compound	symmetry	case	method	remark	result
V2N	P-31m	Si on N's site, the lowest of the inequivalent sites	DFT (r2SCAN)	-	Bader charge on Si -1.12 e; Si magnetic moment 0 Bohr magnetons; relaxation volume 13.3 Å³; minimum Si-V distance 2.23 Å
2H-molybdenum disulfide	-	selenium–hydrogen complex (Se_S–Hᵢ), 2H polytype, at the measured lattice, charge +1, atom: S with 1 H at 1.37 Å and 3 Mo at 2.37 Å, 1.4 Å from the defect	PBEsol ΔSCF on r2SCAN geometries	such values missed their lab check, which had only other elements	EB(S 2p) − EB(S 2p, perfect crystal) 1.98 eV
amorphous gallium zinc oxide with an atomic Ga:Zn ratio of 1:2	-	Zn atom (bonded to 4 O at 1.95 to 2.04 Å), no defects, quench #4	DFT (r2SCAN)	such values missed their lab check; a learned potential made the glass	C_Q(⁶⁷Zn) -16.0 MHz; EFG asymmetry parameter η 0.65
HfO₂ (hafnium oxide)	Pca2₁	tantalum–yttrium complex (Ta_Hf–Y_Hf), charge -1, spin 1/2, about C1 symmetry, nucleus: Hf with 7 O at 2.04 to 2.24 Å, 3.47 Å from the atom with the most spin	r2SCAN on HSE06 geometries	hardly checked against measurements for such a metal; the electron may be partly the host's own; the isotropic part lacks core polarization	¹⁷⁷Hf Fermi contact hyperfine interaction 9.12 MHz; dipolar ¹⁷⁷Hf hyperfine coupling constant T (A∥ = a_iso + 2T) -0.30 MHz
wurtzite gallium nitride	P6₃mc	iron–nitrogen complex (Fe_Ga–Nᵢ), net magnetization 4 μB (q = +2), 3 μB (q = +1)	HISS	may be a broken-symmetry spin state; other motions may carry the capture; such barriers missed their lab check, and real ones can be far lower	electron capture barrier from Marcus theory (initial charge state +2) 1.16 eV
zinc-blende gallium arsenide	F4̄3m	copper–silicon complex (Cu_Ga–Si_Ga), ground-state structure at each charge state q	hybrid DFT (HSE06)	-	P_min (q = 0), lowest principal value of the elastic dipole tensor Pij (P > 0 for expansion) -7.9 eV; intermediate eigenvalue of the elastic dipole tensor in charge state 0 (positive for lattice expansion) -2.3 eV; largest principal value of the elastic dipole tensor in charge state 0 (positive for lattice expansion) -1.3 eV
4H-silicon carbide	-	magnesium–titanium complex (Mg_Si–Ti_Si), 4H polytype, charge -1, spin 1/2, on the quasi-cubic site of Si and the quasi-cubic site of Si, about C1 symmetry, nucleus: Si with 4 C at 1.85 to 1.89 Å, 1.85 Å from the atom with the most spin, mean of 2 alike	DD-PBE0 on HSE06 geometries	-	N↑ − N↓ in the atom's Voronoi cell 0.005 electrons
intermetallic RuTi	Pm3̄m	vacancy-assisted iron migration, Ti sublattice, paired with V_Ti, rich limits at the elemental references or the onset of spontaneous vacancy formation, other compounds not considered	DFT (r2SCAN)	this method missed its lab check; an upper bound; diffusion in real samples may be far faster	activation energy of diffusion with equilibrium vacancies, Ru-rich 4.95 eV; activation energy of diffusion with equilibrium vacancies, Ti-rich 6.64 eV
Si dangling bond (backed by three Si) with added NH₂ near the Si₂N₂O/Si(001) interface	-	d_int = 1.0 Å (in Si, from interface #2)	hybrid DFT (HSE06)	one site in one model; the site was built around H, so may be tight; a lower structure may be missing; the passivant also bonds to other atoms; its depth differs with its charge; not checked against measurements	passivation reaction energy (negative = exothermic) with N₂ and H₂ molecules as reservoirs, EF at mid-gap of Si -1.59 eV; E(products) − E(reactants) for passivation by NH₃ yielding 1/2 H₂, with εF at silicon midgap -0.48 eV
Al on Hf's site near the interface of amorphous HfO2 on amorphous InGaZn4O7	-	1.0 Å into the amorphous HfO2 from interface 1, at a site bonded to 5 O	hybrid DFT (HSE06)	one site in one model	total spin magnetization in charge state +1 0.00 Bohr magnetons; minimum bond length at the Al atom (Al–O bond), charge state +1 1.792 Å; Q(Al) from IAO analysis, charge state +1 1.17 e
HfBr₂(ads) → HfBr(ads) + Br(ads) on HfSi(210) (Si termination, b < c < a setting)	-	-	r2SCAN+rVV10//rev-vdW-DF2	the same calculation in rev-vdW-DF2 missed its lab check	activation barrier relative to the adsorbed reactant 1.24 eV
rhombohedral bismuth selenide	-	chromium-on-bismuth substitution (Cr_Bi)	r2SCAN+rVV10	-	number of unpaired electrons per defect of charge 0 3; m_loc(Cr), q = 0, PAW-sphere projection 2.86 Bohr magnetons
amorphous In₂O₃ with an amorphous HfO₂ overlayer	-	In atom (bonded to 6 O at 2.12 to 2.23 Å; 3.8 Å from the defect's centre; 2.1 Å into the amorphous In2O3 from the interface) at an In vacancy with added 3 H (charge 0; 3.4 Å into the amorphous In2O3 from the interface) in a stack	PBEsol ΔSCF on HSE06 geometries	atoms' shifts narrowly missed their lab check; one small model of the interface; includes a wider rearrangement of the stack	In 3d CLS vs. the same atom with the defect absent 0.24 eV; initial-state In 3d binding energy shift relative to the same atom in the defect-free structure 0.19 eV; screening part of the defect-induced In 3d core-level shift (same atom, with vs. without the defect) 0.05 eV
amorphous In-Ga-Zn oxide (In:Ga:Zn = 1:3:6)	-	O atom (neighbours Zn at 1.95 Å (which has 4 O), In at 2.11 Å (6 O), In at 2.13 Å (5 O)), defect-free, quenched sample 7	HSE06 ΔSCF on r2SCAN geometries	not checked against measurements; a learned potential made the glass	O 1s BE shift vs. mean O BE of the defect-free film -1.24 eV
Si diffusion along the Σ3(112)[11̄0] symmetric tilt GB in fcc Cu	-	-	DFT (PBEsol)	the same calculation in r2SCAN missed its lab check	activation energy for migration of the Si–vacancy pair on Cu sites along [11̄0] 0.60 eV; activation energy for migration of the Si–vacancy pair on Cu sites along [111̄] 0.88 eV; migration energy of the Si interstitial or interstitialcy along [11̄0] 0.48 eV; migration energy of the Si interstitial or interstitialcy along [111̄] 0.70 eV
uncharged 180° wall between polar domains in SnS-structured monolayer GeSe	-	at +2% strain along the armchair axis with the other axis held, started between two rows, two walls per 6 cells	DFT-LDA	not checked against measurements; the wall may be at a saddle, and functionals differ widely	wall line energy γDW (negative values indicate a preference for stripes) 38.03 meV/Å; ratio of the peak polar displacement between domain walls to that of the monodomain layer 0.38
gas-phase HfH₂Cl₂···AlH₃ adduct formed prior to ligand exchange to HfH₃Cl and AlH₂Cl	-	S = 0	ωB97X-D3(BJ)	-	S − S(separated reactants) at 298 K and 1 bar -151.0 J/(mol K); Hf–Al bond length (additional bond between the reactants) 2.64 Å; order of the additional hafnium-aluminum bond between the two reacting species from Mayer analysis 0.55; Hf–H bond length (additional bond between the reactants) 2.13 Å; order of the additional hafnium-hydrogen bond between the two reacting species from Mayer analysis 0.31; H–Al bond length (additional bond between the reactants) 1.65 Å
reduced-density amorphous InGaZnO₄ (ρ = 5.53 g cm⁻³)	-	O atom (bonded to 1 In, 1 Ga and 1 Zn; 2.59 Å from the defect) at an O vacancy holding one H (charge -1; as H on metal; the missing O was bonded to 1 Ga and 2 Zn; nearest metals Zn at 1.2 Å, Zn at 1.8 Å, Ga at 1.9 Å, Zn at 3.3 Å and Ga at 3.8 Å)	DFT (r2SCAN)	not checked against measurements; a learned potential made the glass; it may ionize in a larger cell; metals trap two of the electrons, and in HSE06 such forms are almost never as stable as charge +1; without the cell's charged background, about 0.2 eV higher per unit of positive charge; with the core hole its sign may differ	initial-state chemical shift of the O 1s binding energy from its mean in the defect-free film -0.17 eV; initial-state contribution to the O 1s binding energy shift, referenced to the same atom with no defect present -0.05 eV
NbB₂ (niobium diboride)	P6/mmm	hydrogen hopping between interstitial positions, at the highest-energy saddle point for 3D diffusion, H coordinated by 2 B	DFT (r2SCAN)	the real crystal is probably full of vacancies, unlike this ideal one; rough, from a coarse k-mesh	relaxation volume 4.1 Å³
an O vacancy with added F near the interface of SiO2 on the polar faces of Al0.25Ga0.75N	-	1.0 Å into the amorphous SiO2 from interface 1, the metal face, (0001), of Al0.25Ga0.75N against SiO2	hybrid DFT (HSE06)	one site in one model; a metastable level; this method missed its lab check	+1/0 CTL relative to the Al₀.₂₅Ga₀.₇₅N VBM 3.72 eV; 0/-1 CTL relative to the Al₀.₂₅Ga₀.₇₅N VBM 3.31 eV
Ta	Im-3m	Ge on Ta's site next to a vacancy of Ta, in the lowest form on its migration path	DFT (r2SCAN)	the same calculation in PBEsol missed its lab check	algebraically smallest eigenvalue of Pij, the elastic dipole tensor (positive if the crystal expands) -15.0 eV; intermediate eigenvalue of the elastic dipole tensor (positive for lattice expansion) -15.0 eV; elastic dipole tensor, max. principal value (> 0 for expansion) -14.4 eV
atomically adsorbed chlorine on CH₃-covered NiSi₂(111) (Si-terminated, initial CH₃ coverage 3.5/nm²)	-	simulation cell of 1.15 nm² in the surface plane	RPBE//rev-vdW-DF2	the same calculation in rev-vdW-DF2 missed its lab check on clean surfaces	energy of adsorption (negative = exothermic) -3.12 eV; weakening of adsorption relative to the clean surface (positive if weaker) 0.09 eV
the gas-phase dissociative electron attachment e⁻ + AlCl2(iPr-amd) → AlCl(iPr-amd) + Cl⁻	-	iPr-amd: N,N'-diisopropylacetamidinato	r2SCAN-D4//ωB97X-D3(BJ)	not checked against measurements	thermochemical onset at 0 K 1.72 eV
gas-phase oxidative addition Rh(EtCp) + HF → RhH(EtCp)F	-	-	r2SCAN-D4//ωB97X-D3(BJ)	the same calculation in ωB97M-V missed its lab check on activation energies	ΔH‡ (298 K, triplet path, vs. separated reactants) -12.0 kJ/mol